crystal  symmetry  case  method  result  observed
kotulskite (PdTe)  P63/mmc  +1.5% biaxial strain in the (0001) plane, other dimensions held  GGA-PBEsol  ab-plane ρ × λ 11.62 10⁻¹⁶ Ω m²; ρ0 × λ (∥ c) 7.103 10⁻¹⁶ Ω m²; strain energy 7.560 meV/atom; average of the two in-plane principal stresses (tension taken as positive) 3.667 GPa  -
Ba2N  R-3m  +2.4% biaxial strain in the (0001) plane  GGA-PBEsol  ab-plane ρ × λ 24.42 10⁻¹⁶ Ω m²; ρ0 × λ (∥ c) 90.67 10⁻¹⁶ Ω m²; strain energy 7.103 meV/atom; average of the two in-plane principal stresses (tension taken as positive) 1.385 GPa  -
omega-phase Ti  -  -  r²SCAN  ab-plane ρ × λ 18.59 10⁻¹⁶ Ω m²; ρ0 × λ (∥ c) 21.33 10⁻¹⁶ Ω m²  -
TiVB2  #123  on the lattice of TiVC2  GGA-PBEsol  ab-plane ρ × λ 8.018 10⁻¹⁶ Ω m²; ρ0 × λ (∥ c) 7.791 10⁻¹⁶ Ω m²  -
PtCu3  Pm-3m  +2.4% uniaxial strain along [001]  r²SCAN  ab-plane ρ × λ 8.768 10⁻¹⁶ Ω m²; ρ0 × λ (∥ c) 9.051 10⁻¹⁶ Ω m²; strain energy 2.243 meV/atom; axial stress under uniaxial loading (tensile positive) 2.525 GPa  -
γ-TiCu  #129  +2% biaxial strain in the (001) plane  GGA-PBEsol  ab-plane ρ × λ 9.928 10⁻¹⁶ Ω m²; ρ0 × λ (∥ c) 15.76 10⁻¹⁶ Ω m²; strain energy 6.033 meV/atom; average of the two in-plane principal stresses (tension taken as positive) 3.672 GPa  -
fcc Cu  -  +3% uniaxial strain along [111], other dimensions held  GGA-PBE  ab-plane ρ × λ 6.860 10⁻¹⁶ Ω m²; ρ0 × λ (∥ c) 6.940 10⁻¹⁶ Ω m²; strain energy 7.560 meV/atom; axial stress under uniaxial loading (tensile positive) 6.524 GPa  -
rock-salt TiN  #225  +1.2% uniaxial strain along [001]  GGA-PBEsol  ab-plane ρ × λ 5.924 10⁻¹⁶ Ω m²; ρ0 × λ (∥ c) 5.986 10⁻¹⁶ Ω m²; strain energy 2.527 meV/atom; axial stress under uniaxial loading (tensile positive) 7.003 GPa  -
Pt2Si  I4/mmm  -0.5% biaxial strain in the (001) plane  GGA-PBEsol  ab-plane ρ × λ 17.04 10⁻¹⁶ Ω m²; ρ0 × λ (∥ c) 6.233 10⁻¹⁶ Ω m²; strain energy 0.887 meV/atom; average of the two in-plane principal stresses (tension taken as positive) -1.827 GPa  -
TaC2  #191  -  DFT-LDA  ab-plane ρ × λ 4.438 10⁻¹⁶ Ω m²; ρ0 × λ (∥ c) 4.078 10⁻¹⁶ Ω m²  -
YGa2  #191  -  r²SCAN  ab-plane ρ × λ 14.00 10⁻¹⁶ Ω m²; ρ0 × λ (∥ c) 18.80 10⁻¹⁶ Ω m²  -
Os  #194  -  GGA-PBE  ab-plane ρ × λ 6.511 10⁻¹⁶ Ω m²; ρ0 × λ (∥ c) 4.371 10⁻¹⁶ Ω m²  -
W2Nb  #164  on the lattice of W2Mo  GGA-PBEsol  ab-plane ρ × λ 7.444 10⁻¹⁶ Ω m²; ρ0 × λ (∥ c) 7.575 10⁻¹⁶ Ω m²  -
GeS  #187  -  GGA-PBEsol  ab-plane ρ × λ 18.62 10⁻¹⁶ Ω m²; ρ0 × λ (∥ c) 12.86 10⁻¹⁶ Ω m²  -
CsCl-type CoAl  -  +1.5% biaxial strain in the (111) plane  BLYP  ab-plane ρ × λ 16.91 10⁻¹⁶ Ω m²; ρ0 × λ (∥ c) 17.28 10⁻¹⁶ Ω m²; strain energy 5.711 meV/atom; average of the two in-plane principal stresses (tension taken as positive) 5.059 GPa  -
B2 RuAl  Pm-3m  -2% biaxial strain in the (001) plane  r²SCAN  ab-plane ρ × λ 5.415 10⁻¹⁶ Ω m²; ρ0 × λ (∥ c) 5.617 10⁻¹⁶ Ω m²; strain energy 12.67 meV/atom; average of the two in-plane principal stresses (tension taken as positive) -7.809 GPa  -
B2 YZn  -  -3% uniaxial strain along [001]  r²SCAN  ab-plane ρ × λ 11.24 10⁻¹⁶ Ω m²; ρ0 × λ (∥ c) 11.94 10⁻¹⁶ Ω m²; strain energy 3.981 meV/atom; axial stress under uniaxial loading (tensile positive) -1.909 GPa  -
rock-salt LaS  Fm-3m  +3% biaxial strain in the (001) plane  GGA-PBE  ab-plane ρ × λ 12.18 10⁻¹⁶ Ω m²; ρ0 × λ (∥ c) 10.54 10⁻¹⁶ Ω m²  -
Nb2Mo3  R-3m  -  r²SCAN  ab-plane ρ × λ 8.095 10⁻¹⁶ Ω m²; ρ0 × λ (∥ c) 8.983 10⁻¹⁶ Ω m²; Poisson's ratio (Hill) 0.331; aggregate compressional wave velocity VP 6.056 km/s; polycrystalline transverse sound velocity 3.047 km/s; Debye temperature from elastic constants 399.6 K  Nb0.4Mo0.6 (alloy, bcc, Im-3m): Debye temperature 429.4 K (calorimetric)
TiGe3  I4/mmm  -  GGA-PBEsol  ab-plane ρ × λ 9.088 10⁻¹⁶ Ω m²; ρ0 × λ (∥ c) 9.354 10⁻¹⁶ Ω m²  -
rock-salt LaSe  -  +0.5% biaxial strain in the (001) plane  GGA-PBEsol  ab-plane ρ × λ 11.89 10⁻¹⁶ Ω m²; ρ0 × λ (∥ c) 11.51 10⁻¹⁶ Ω m²; strain energy 0.884 meV/atom; average of the two in-plane principal stresses (tension taken as positive) 1.010 GPa  -
fluorite-type NbH2  #225  +2.4% uniaxial strain along [001], other dimensions held  GGA-PBEsol  ab-plane ρ × λ 8.569 10⁻¹⁶ Ω m²; ρ0 × λ (∥ c) 7.587 10⁻¹⁶ Ω m²; strain energy 3.849 meV/atom; axial stress under uniaxial loading (tensile positive) 6.572 GPa  -
Ag  Fm-3m  -1.5% biaxial strain in the (001) plane  GGA-PBEsol  ab-plane ρ × λ 8.364 10⁻¹⁶ Ω m²; ρ0 × λ (∥ c) 8.294 10⁻¹⁶ Ω m²  -
delta-WN  -  -  GGA-PBEsol  ab-plane ρ × λ 5.407 10⁻¹⁶ Ω m²; ρ0 × λ (∥ c) 4.811 10⁻¹⁶ Ω m²  -